Calculated properties

We ran rev-vdW-DF2 on 2H-WS2 (+3% uniaxial strain along [11-20]) and found that its energy difference ΔE with respect to the unstrained lattice is 10.40 meV atom⁻¹ and its stress along the uniaxial loading direction (positive for tension) is 6.082 GPa.